We ran HSE06//r2SCAN+rVV10 on AlN(10-10), with one F on each top Al and one H on each top N, after adsorbing 8.6 HF per nm² (0.93 nm² cell) (remark: a rebuilt layer, which a real surface needn't reach) and found that its shift of the vacuum level from the unmodified surface (against the potential deep in the slab) is -1.10 eV.

We ran rev-vdW-DF2//r2SCAN+rVV10 on initially clean, siloxane-terminated α-quartz SiO$_{2}$(0001) with 7.0 O/nm² replaced by Cl (2 Cl per O) (1.44 nm² cell) (remark: a rebuilt layer, which a real surface needn't reach) and found that its shift of the vacuum level from the unmodified surface (against the potential deep in the slab) is 0.16 eV.